DFT results

Calculations on cubic CrPd3 (Pm-3m, no. 221) (in the CrRh3 lattice) with WC yield a net magnetic moment of 0.62 μB per atom.